First-principles data

ωB97M-V without VV10//ωB97X-D3(BJ) predicts that gaseous La(vinyl)Cl2 (name: dichloro(vinyl)lanthanum) has a μ of 4.14 D.
scalar-relativistic r²SCAN predicts that the C–Sc pair (neutral atoms, isolated) (positive sign corresponds to δ+ on Sc, lowest electronic state obtained) has a dipole moment at R = 0.35 Å of 2.03 D, a dipole moment at R = 0.4 Å of 1.27 D, a dipole moment at R = 0.45 Å of 0.51 D, a dipole moment at R = 0.5 Å of 0.08 D, a dipole moment at R = 0.6 Å of -2.89 D and a dipole moment at R = 0.7 Å of -3.07 D.
ωB97X-D3(BJ) predicts that gaseous RhH(CH3O)Cp has a dipole moment μ of 3.16 D.
PBE0-D3(BJ) gives gaseous [Be(OiPr)2]2 an electric dipole moment of 0.02 D, an E_HOMO of -7.23 eV, a calculated energy difference between the LUMO and the HOMO of 6.93 eV, a zero-point vibrational energy of 1053.9 kJ mol⁻¹, an absolute entropy at 298 K (standard state) of 676 J/(mol K) and a harmonic IR peak position of the most intense band of 1271 cm⁻¹.
PBE0-D3(BJ) predicts that gaseous Nb(NtBu)(OEt)3 has an electric dipole moment of 1.93 D, an E_HOMO of -7.08 eV, a calculated energy difference between the LUMO and the HOMO of 6.77 eV, a zero-point vibrational energy of 886.0 kJ mol⁻¹, an absolute entropy at 298 K (standard state) of 638 J/(mol K) and a harmonic IR peak position of the most intense band of 1152 cm⁻¹.
PBE0-D3(BJ) gives gaseous InPh3 an electric dipole moment of 0.00 D, an E_HOMO of -7.14 eV, a calculated energy difference between the LUMO and the HOMO of 5.53 eV, a zero-point vibrational energy of 711.4 kJ mol⁻¹, an absolute entropy at 298 K (standard state) of 553 J/(mol K) and a harmonic IR peak position of the most intense band of 723 cm⁻¹.
ωB97X-D3(BJ) gives gaseous Sc(N(CH3)2)Br2 a dipole moment μ of 3.68 D.
PBE0-D3(BJ) predicts that gaseous Se(SiMe3)2 has an electric dipole moment of 1.77 D, an E_HOMO of -6.39 eV, a calculated energy difference between the LUMO and the HOMO of 6.05 eV, a zero-point vibrational energy of 588.7 kJ mol⁻¹, an absolute entropy at 298 K (standard state) of 534 J/(mol K) and a harmonic IR peak position of the most intense band of 841 cm⁻¹.
scalar-relativistic r²SCAN gives an isolated pair of neutral Mg and Se atoms (lowest electronic state found, positive if the Se end is positive) a dipole moment at R = 1.8 Å of -6.16 D, a dipole moment at R = 2 Å of -6.84 D and a dipole moment at R = 2.2 Å of -7.30 D.
rev-vdW-DF2 predicts that gaseous ZnC14H24N2S4, the monomer of Zn2(C7H12NS2)4 (C7H12NS2 has SMILES CC1CCN(C(=S)[S-])CC1) (from the crystal with space group P-1, 1 formula unit per primitive cell) has a dipole moment μ of 0.89 D.
ωB97X-D3(BJ) predicts that gaseous IrO(acac)(CO) (acac: acetylacetonate) has a dipole moment μ of 5.20 D.
scalar-relativistic r²SCAN gives an isolated pair of neutral B and P atoms (lowest electronic state found, positive if the P end is positive) a dipole moment at R = 0.07 Å of 3.17 D, a dipole moment at R = 0.1 Å of 4.38 D, a dipole moment at R = 0.125 Å of 4.44 D, a dipole moment at R = 0.15 Å of 1.95 D, a dipole moment at R = 0.2 Å of -1.97 D and a dipole moment at R = 0.25 Å of -1.74 D.